{"formula": "an intermediate of the gas-phase ligand exchange BBr3 + TiCl4 → BBr2Cl + TiBrCl3", "case": "singlet, with both the old and the new bonds", "xc": "ωB97X-D3(BJ)", "Ti-Br distance (bond that the reaction forms) [Å]": 2.70, "Ti-Br Mayer bond order (bond that the reaction forms)": 0.50}
{"formula": "Hf(NMe2)4 adsorbed on fluorinated MgO(111), with 13.1 bridging F per nm²", "case": "coverage 1.09 per nm², intact", "xc": "r²SCAN+rVV10", "remark": "a dense layer's value rather than a lone molecule's", "deformation energy of the surface [eV]": 0.01, "deformation energy of the adsorbate [eV]": 0.21, "interaction energy of the deformed adsorbate and surface [eV]": -0.74, "nonlocal dispersion term of the adsorption energy [eV]": -0.63}
{"formula": "interstitial H in amorphous In-Al-Zn oxide (In:Al:Zn = 3:1:2)", "case": "154-atom sample no. 5", "xc": "r²SCAN + transition-state theory", "remark": "a learned potential made the glass; the activation energy is too high, to judge by measurements on In-Ga-Zn oxides", "log10 of the defect's diffusivity in cm²/s (charge +1, at 100 °C)": -18.1, "log10 of the defect's diffusivity in cm²/s (charge +1, at 200 °C)": -14.6, "log10 of the defect's diffusivity in cm²/s (charge +1, at 300 °C)": -12.4, "log10 of the defect's diffusivity in cm²/s (charge +1, at 400 °C)": -10.9}
{"formula": "(100)-oriented Si0.5Ge0.5 with every surface dimer passivated as Si–OH and Ge–H, on alternate sides of the dimer row", "case": "etch step (*Ge)2(*GeH)Si(OH) + H2O(g) → (*Ge)(*GeH)Si(OH)2 + *GeH (H2O breaking the Si-Ge back bond), at the Si that starts bonded to O at 1.66, Ge at 2.38, Ge at 2.39 and Ge at 2.46 Å, whose 2.39 Å bond breaks, 1.22 nm² cell", "xc": "HSE06-D3(BJ)//r²SCAN+rVV10", "remark": "not checked against measurements; one random arrangement of the alloy", "adsorption energy before reaction (negative if bound) [eV]": -0.62, "reaction energy (from the separated reactants to the product) [eV]": -0.29, "reaction energy (from the separated reactants to the product, at the best site found) [eV]": -0.36}
{"formula": "InP", "sg": "F-43m", "case": "ordered alloy with bismuth at a site fraction x = 1/8 on the phosphorus sublattice, neutral In8P7Bi cell of symmetry F-43m, in shear on (111) along [11-2], other stresses relaxed", "xc": "r2SCAN meta-GGA", "volume change (at 1.4% shear strain) [%]": 0.0, "volume change (at 3.5% shear strain) [%]": 0.0, "volume change (at 7% shear strain) [%]": -0.1, "volume change (at 10.5% shear strain) [%]": -0.3, "volume change (at 14% shear strain) [%]": -0.6, "volume change (at 17.5% shear strain) [%]": -1.0}
{"formula": "zinc-blende ZnS", "sg": "F-43m", "case": "vanadium (V, which isn't a vacancy) on Zn's site", "xc": "r2SCAN meta-GGA", "unpaired electrons (charge +1)": 2, "unpaired electrons (charge 0)": 3, "local moment on the V atom (charge +1, in its PAW sphere) [μB]": 1.87, "local moment on the V atom (charge 0, in its PAW sphere) [μB]": 2.49}
{"formula": "SiH2I2(ads) → SiH2I(ads) + I(ads) on Mo3Si(110) (Si termination, O precoverage 17.0 nm⁻²)", "case": "1.35 nm² cell", "xc": "r²SCAN+rVV10//rev-vdW-DF2", "remark": "the same calculation in rev-vdW-DF2 missed its lab check on clean surfaces' barriers; the layer has a lower arrangement that the search missed; the surface itself rearranges; counts from the reactant's rearranged layer; the top may be too high, as its layer is in a higher form than the reactant's; the search may have missed a lower arrangement of the layer; may include a further rebuilding of the surface; any barrier to entering the layer is left out; only an estimate, as no saddle converged", "energy of the transition state relative to the gas-phase reactant [eV]": -0.36}
{"formula": "adsorbed HBr on clean ZrN(100)", "case": "coverage 0.73 per nm², reacted: split into Br (on Zr) and H (on Zr), 1 Br-H bond opened", "xc": "RPBE", "remark": "the same calculation in r2SCAN+rVV10 missed its lab check; the program warned about an electronic state", "reactive adsorption energy from the gas (negative if exothermic) [eV]": -2.11}